Calculated properties

| Crystal | Symmetry | Case | Functional | Remark | Result |
|---|---|---|---|---|---|
| monoclinic Be3SeS2 | C2/m | - | r2SCAN+D3(BJ) | - | formation energy per atom -1.02 eV/atom |
| tetragonal ScNbCo2 | P4/mmm | - | LDA | - | DOS within ~0.2 eV of E_F 1.213 states/eV per atom; average Fermi velocity 2.813 10⁵ m/s; largest local spin magnetic moment μ_spin 0.000 μ_B |
| triclinic CdSb6S8I4 | P-1 | - | HSE | doubtful: this method may have relaxed the cell to another structure than the given one | theoretical largest spacing between adjacent energy levels near the Fermi level 1.914 eV; theoretical occupied-unoccupied gap 1.914 eV |
| tetragonal CaMgAu2(110) | P4/mmm | t_film = 12.1 Å | r²SCAN | doubtful | DOS within ~0.2 eV of E_F 0.497 states/eV per atom |
| rhombohedral CdSn3Se4(10-10) | R-3m | t_film = 3.6 Å | GGA-PBEsol | - | E_vac − E_CBM 4.45 eV |
| monoclinic BaZnCdGa2 | C2 | - | optB88-vdW | - | DOS within ~0.4 eV of E_F 0.448 states/eV per atom |
| trigonal LaPdHg | P31m | neutral mercury vacancy (V(Hg)), 27-site supercell, all Δμ = 0 relative to the elemental phases | mBEEF | doubtful: it includes the strain energy of another functional's geometry | energy of formation 1.58 eV |
| monoclinic CrPd2Au6(001) | C2/m | t_film = 12.1 Å | HSE | not the ground state; doubtful: it includes the strain energy of another functional's geometry | γ_surf 1.15 J/m2 |
| orthorhombic Rh5Cu2 | Immm | - | r²SCAN | - | volume 13.2 Å^3/atom |
| tetragonal Cs3FeBr5 | I4/mcm | chlorine incorporated on the bromine sublattice (Cl(Br)) (next to 1 Fe), 1-in-20 replacement | PBEsol+DMFT | - | largest lasting magnetic moment of any d shell in the paramagnetic regime 3.871 μ_B; maximum short-time (τ = 0) d-shell moment 3.888 μ_B |
| rhombohedral KScTl2I6 | R3 | bromine incorporated on the iodine sublattice (Br(I)) (site 1 of 2), 1-in-18 replacement | r2SCAN+rVV10 | - | substitution energy E_sub -0.56 eV |
| Sc2GaAl2N5 | R3m | - | r²SCAN | - | theoretical largest spacing between adjacent energy levels near the Fermi level 1.491 eV; theoretical occupied-unoccupied gap 1.491 eV |
| PdIn | - | (001) slab, approximately 10 Å thick, with Sn on the outermost In sites | HSE12s | - | theoretical E_gap 0.00 eV |
| Pd2In | Pnma | Pt substituting for Pd (site 1 of 2), 1 in 16 | HSE | - | substitution energy E_sub 0.18 eV |
| orthorhombic CoSeBr | Pmmn | two-dimensional crystal, 2 monolayers | LDA | - | workfunction 5.91 eV |
| rhombohedral BaCu2Si | R-3m | - | GAM | - | DOS within ~0.4 eV of E_F 0.441 states/eV per atom |